Computed values

| crystal | system | theory | remark | activation barrier relative to the adsorbed reactant [eV] |
|---|---|---|---|---|
| the reaction Ru(CH3C(O)CHC(CH2)O)(acac)2* → Ru(acac)2* + CH3C(O)CHC(CH2)O* on Ru(10-15) | acac: acetylacetonate | r2SCAN+rVV10//rev-vdW-DF2 | the same calculation in rev-vdW-DF2 missed its lab check | 0.71 |
| SiHCl₂(ads) → SiHCl(ads) + Cl(ads) on the Mo(321) surface | - | r2SCAN+rVV10//rev-vdW-DF2 | the same calculation in rev-vdW-DF2 missed its lab check | 0.04 |